Simulation summary

When an isolated sheet of ordered W0.5Mo0.5Te2 in #51 (layer count 2) is calculated with HSE06@PBE, the calculated bandgap energy is 1.4 eV.
We ran r2SCAN on NaYAgIn in #99 and found that its density of states within about 0.2 eV of the Fermi energy is 0.575 states/eV per atom.
We ran PW91 on a sheet of Hf4S4TeSe3 and found that its electron affinity (EA) is 5.0 eV.
Measurements on Si3N4 (amorphous) find an electron affinity of 2.1 eV. We ran PBE+D3 on the (0001) surface of β-Si3N4 in P63/m (7.3 Å film) and found that its electron affinity (EA) is 4.0 eV.
We ran WC on the (100) surface of Pb3S2Se in Imm2 (8.6 Å film) and found that its ionization energy is 4.7 eV.
When substitutional zinc on the gallium site (site 1 of 2) in ordered In0.6Ga0.4Sb in #8 (1/6 substitution) is calculated with r2SCAN, the calculated E_LUMO − E_HOMO is 0.000 eV.
When B2 CoGa is calculated with MS2, the density of states within about 0.2 eV of the Fermi energy is 0.515 states/eV per atom and the average band velocity magnitude at EF is 2.341 10⁵ m/s.
We ran PBE on an AgAlSSe(010) slab in #9 (thickness t = 12.5 Å) and found that its E_surf is 0.3 J/m^2.
When an Al3NPSb(010) slab in #8 (thickness t = 5.4 Å) is calculated with r2SCAN, the mean nearest-neighbour (NN) spacing is 2.078 Å, the distance between the top and bottom atomic planes of the slab is 4.785 Å and the shortest interatomic distance is 1.804 Å.
We ran HSE06@PBE on an isolated sheet of 2H-PbI2 (layer count 4) and found that its ionization energy is 6.5 eV.
We ran PBE on Mg2Cd2ZnHgTe6 in C2 and found that its calculated maximum bandgap in the neighbourhood of the Fermi energy is 0.930 eV and its calculated E_LUMO − E_HOMO is 0.930 eV.
We ran optB88-vdW on In2GaB2AlAs6 in #8 and found that its volume is 22 Å^3/atom.
Experiment gives Cu (Fm-3m) a mean surface energy of 1.65 J/m². When a fcc Cu(110) slab (thickness t = 6.3 Å) is calculated with MACE-MPA-0 (machine-learned potential), the E_surf is 1.5 J/m^2.
When a Ga2AuBi3(11-20) slab in #191 (thickness t = 5.4 Å) is calculated with PBE (remark: doubtful), the density of states within about 0.2 eV of the Fermi energy is 0.587 states/eV per atom.
We ran PET-OMAD-S (machine-learned potential) on a MgCu3(11-20) slab in #166 (thickness t = 5.4 Å) and found that its E_surf is 1.2 J/m^2.
When substitutional nitrogen on the oxygen site in TiO2 (anatase) (+2.4% biaxial strain in the (001) plane, 1/20 doping) is calculated with PBE, the M_tot per cell is 1 Bohr magnetons and the highest spin moment of any atom is 0.543 Bohr magnetons.
When HfNbCrN3 in #156 is calculated with MACE-MPA-0 (machine-learned potential) (remark: without LO-TO splitting), the ω_max(Γ) is 503 cm⁻¹.
We ran PW91 on substitutional bismuth on the lead site in PbGeO4 in #65 (1/4 substitution) and found that its calculated E_LUMO − E_HOMO is 0.000 eV.
When the (100) surface of LaSi2NbO8 in I-4m2 (3.5 Å film) is calculated with HSE06@PBE, the calculated bandgap energy is 3.4 eV.
We ran r2SCAN on a (010) film of RhSi (about 9 Å thick) and found that its work function Φ is 4.6 eV.
We ran PBE+D3(BJ) on neutral interstitial selenium in rhombohedral Sb2Se3 in #166 (calculated in a cell of 35 atoms) and found that its largest atomic shift in the host crystal is 1.166 Å.
We ran PBE on a Na2Au(100) slab in #140 (thickness t = 7.4 Å) (remark: doubtful) and found that its density of states within about 0.2 eV of the Fermi energy is 0.362 states/eV per atom.
We ran revPBE on Hg2PBr in #160 and found that its density of states within about 0.2 eV of the Fermi energy is 0.064 states/eV per atom.
We ran WC on a B20 NiSi(001) slab in #198 (thickness t = 4.5 Å) and found that its density of states within about 0.2 eV of the Fermi energy is 0.393 states/eV per atom.